the aqueous cleavage of the Si-Si bond of Si(SiH3)2(OH)-SiH3 (a cluster model of silicon) by HO2⁻ (keeping its O-O bond), 3 further explicit waters, etchant at 1 mol/L, associative path by ωB97M-V/SMD//B3LYP-D4 (remark: this method missed its lab check) → contribution of the gas-phase electronic energy to Δ‡G at T = 25 °C 32.8 kJ mol⁻¹, continuum solvation contribution to the Gibbs energy of activation at 25 °C 10.3 kJ mol⁻¹, ZPE contribution to ΔG‡ at 25 °C -3.3 kJ mol⁻¹, thermal enthalpy contribution to the Gibbs free energy of activation at 25 °C -3.0 kJ mol⁻¹, contribution of the entropy of activation to ΔG‡ at 25 °C (−TΔS‡) 8.6 kJ mol⁻¹
reaction of the OH⁻ anion with InCl₂(H₂O)–AsH₂ (model compound for InAs) that cleaves the In–As linkage in water, with 3 extra water molecules treated explicitly, 1 mol L⁻¹ etchant, via hydrolysis by ωB97M-V/SMD//B3LYP-D4 (remark: this method missed its lab check; the metal has fewer neighbors than in many solids, so may react far more easily than its film; the metal may hold too few waters; ωB97M-V's barriers on metals are below measured ones) → contribution of the gas-phase electronic energy to Δ‡G at T = 25 °C 180.5 kJ mol⁻¹, continuum solvation contribution to the Gibbs energy of activation at 25 °C -56.7 kJ mol⁻¹, ZPE contribution to ΔG‡ at 25 °C -13.4 kJ mol⁻¹, thermal enthalpy contribution to the Gibbs free energy of activation at 25 °C -3.3 kJ mol⁻¹, contribution of the entropy of activation to ΔG‡ at 25 °C (−TΔS‡) 7.8 kJ mol⁻¹
breaking of the Si–O bond in the SiO₂ model compound Si(OH)₃-OSi(OH)₃ by HF combined with ethanoic acid under aqueous conditions, 3 more waters included explicitly, 1 mol dm⁻³ etchant with its components already associated, proceeds associatively by ωB97M-V/SMD//B3LYP-D4 (remark: this method missed its lab check) → contribution of the gas-phase electronic energy to Δ‡G at T = 25 °C -35.6 kJ mol⁻¹, continuum solvation contribution to the Gibbs energy of activation at 25 °C 2.3 kJ mol⁻¹, ZPE contribution to ΔG‡ at 25 °C 15.8 kJ mol⁻¹, thermal enthalpy contribution to the Gibbs free energy of activation at 25 °C -6.5 kJ mol⁻¹, contribution of the entropy of activation to ΔG‡ at 25 °C (−TΔS‡) 72.8 kJ mol⁻¹
the aqueous cleavage of the Si-Ge bond of SiH2(OH)-Ge(GeH3)3 (a cluster model of SiGe) by OH⁻, 3 further explicit waters, etchant at 1 mol/L, associative path by ωB97M-V/SMD//B3LYP-D4 (remark: this method missed its lab check; ωB97M-V's barriers for Ge and SiGe are far above those from measured etch rates) → contribution of the gas-phase electronic energy to Δ‡G at T = 25 °C 39.9 kJ mol⁻¹, continuum solvation contribution to the Gibbs energy of activation at 25 °C 10.0 kJ mol⁻¹, ZPE contribution to ΔG‡ at 25 °C -2.6 kJ mol⁻¹, thermal enthalpy contribution to the Gibbs free energy of activation at 25 °C -3.6 kJ mol⁻¹, contribution of the entropy of activation to ΔG‡ at 25 °C (−TΔS‡) 9.5 kJ mol⁻¹
aqueous cleavage of the Ge-Ge bond of GeH2(GeH3)-GeH3 (a cluster model of germanium) by acid hydrolysis with H3O⁺, microsolvated by 3 additional H2O, c(etchant) = 1 mol/L, direct path without an adduct by ωB97M-V/SMD//B3LYP-D4 (remark: this method missed its lab check; ωB97M-V's barriers for Ge and SiGe are far above those from measured etch rates) → contribution of the gas-phase electronic energy to Δ‡G at T = 25 °C 155.9 kJ mol⁻¹, continuum solvation contribution to the Gibbs energy of activation at 25 °C -17.0 kJ mol⁻¹, ZPE contribution to ΔG‡ at 25 °C -2.5 kJ mol⁻¹, thermal enthalpy contribution to the Gibbs free energy of activation at 25 °C -2.0 kJ mol⁻¹, contribution of the entropy of activation to ΔG‡ at 25 °C (−TΔS‡) 58.2 kJ mol⁻¹
the aqueous cleavage of the Si-C bond of Si(OSiH3)3-CH3 (a cluster model of a low-k organosilicate) by two HF, 3 further explicit waters, etchant at 1 mol/L, its parts already together, associative path by ωB97M-V/SMD//B3LYP-D4 (remark: this method missed its lab check) → contribution of the gas-phase electronic energy to Δ‡G at T = 25 °C 112.9 kJ mol⁻¹, continuum solvation contribution to the Gibbs energy of activation at 25 °C -10.6 kJ mol⁻¹, ZPE contribution to ΔG‡ at 25 °C 9.0 kJ mol⁻¹, thermal enthalpy contribution to the Gibbs free energy of activation at 25 °C -5.1 kJ mol⁻¹, contribution of the entropy of activation to ΔG‡ at 25 °C (−TΔS‡) 70.8 kJ mol⁻¹
the aqueous cleavage of the Si-O bond of Si(CH3)3-OSiH3 (a cluster model of a low-k organosilicate) by water (helped by NH4⁺), 3 further explicit waters, etchant at 1 mol/L, direct path with no adduct by ωB97M-V/SMD//B3LYP-D4 (remark: this method missed its lab check) → contribution of the gas-phase electronic energy to Δ‡G at T = 25 °C 17.8 kJ mol⁻¹, continuum solvation contribution to the Gibbs energy of activation at 25 °C 48.7 kJ mol⁻¹, ZPE contribution to ΔG‡ at 25 °C 1.0 kJ mol⁻¹, thermal enthalpy contribution to the Gibbs free energy of activation at 25 °C -0.5 kJ mol⁻¹, contribution of the entropy of activation to ΔG‡ at 25 °C (−TΔS‡) 53.0 kJ mol⁻¹
the aqueous cleavage of the Si-Ge bond of SiH3-GeH3 (a cluster model of SiGe) by HF2⁻, 3 further explicit waters, etchant at 1 mol/L, associative path by ωB97M-V/SMD//B3LYP-D4 (remark: this method missed its lab check; ωB97M-V's barriers for Ge and SiGe are far above those from measured etch rates) → contribution of the gas-phase electronic energy to Δ‡G at T = 25 °C 14.9 kJ mol⁻¹, continuum solvation contribution to the Gibbs energy of activation at 25 °C 41.7 kJ mol⁻¹, ZPE contribution to ΔG‡ at 25 °C -15.1 kJ mol⁻¹, thermal enthalpy contribution to the Gibbs free energy of activation at 25 °C 5.7 kJ mol⁻¹, contribution of the entropy of activation to ΔG‡ at 25 °C (−TΔS‡) 32.3 kJ mol⁻¹
aqueous-phase rupture of the Si–O linkage by H₃PO₄ in Si(OH)₃-OAs(OH)₂ (a cluster mimicking oxide doped with arsenic), 3 added explicit waters, c(etchant) = 1 mol/L, along the associative path by ωB97M-V/SMD//B3LYP-D4 (remark: this method missed its lab check) → contribution of the gas-phase electronic energy to Δ‡G at T = 25 °C -128.5 kJ mol⁻¹, continuum solvation contribution to the Gibbs energy of activation at 25 °C 116.6 kJ mol⁻¹, ZPE contribution to ΔG‡ at 25 °C 12.4 kJ mol⁻¹, thermal enthalpy contribution to the Gibbs free energy of activation at 25 °C -4.7 kJ mol⁻¹, contribution of the entropy of activation to ΔG‡ at 25 °C (−TΔS‡) 67.9 kJ mol⁻¹
aqueous cleavage of the Si-O bond of Si(CH3)2(CH2OC(O)(C(CH3)(=CH2)))-OCH2CH3 by OH⁻, 3 added explicit waters, c(etchant) = 1 mol/L, along the associative path by ωB97M-V/SMD//B3LYP-D4 (remark: this method missed its lab check) → contribution of the gas-phase electronic energy to Δ‡G at T = 25 °C -64.3 kJ mol⁻¹, continuum solvation contribution to the Gibbs energy of activation at 25 °C 49.0 kJ mol⁻¹, ZPE contribution to ΔG‡ at 25 °C 11.8 kJ mol⁻¹, thermal enthalpy contribution to the Gibbs free energy of activation at 25 °C -2.7 kJ mol⁻¹, contribution of the entropy of activation to ΔG‡ at 25 °C (−TΔS‡) 61.7 kJ mol⁻¹
splitting of the silicon model compound SiH₂(OH)-SiH(SiH₃)₂ at the Si-Si bond by the HF₂⁻ anion in water, 3 added explicit waters, c(etchant) = 1 mol/L, along the associative path by ωB97M-V/SMD//B3LYP-D4 (remark: this method missed its lab check) → contribution of the gas-phase electronic energy to Δ‡G at T = 25 °C -63.7 kJ mol⁻¹, continuum solvation contribution to the Gibbs energy of activation at 25 °C 47.9 kJ mol⁻¹, ZPE contribution to ΔG‡ at 25 °C 10.3 kJ mol⁻¹, thermal enthalpy contribution to the Gibbs free energy of activation at 25 °C -1.7 kJ mol⁻¹, contribution of the entropy of activation to ΔG‡ at 25 °C (−TΔS‡) 56.9 kJ mol⁻¹
reaction of the HF₂⁻ anion with Si(OH)₃–OSi(OH)₃ (model compound for SiO₂) that cleaves the Si–O linkage in water, 3 added explicit waters, c(etchant) = 1 mol/L, along the associative path by ωB97M-V/SMD//B3LYP-D4 (remark: this method missed its lab check) → contribution of the gas-phase electronic energy to Δ‡G at T = 25 °C 67.0 kJ mol⁻¹, continuum solvation contribution to the Gibbs energy of activation at 25 °C -24.8 kJ mol⁻¹, ZPE contribution to ΔG‡ at 25 °C 0.4 kJ mol⁻¹, thermal enthalpy contribution to the Gibbs free energy of activation at 25 °C -4.1 kJ mol⁻¹, contribution of the entropy of activation to ΔG‡ at 25 °C (−TΔS‡) 8.4 kJ mol⁻¹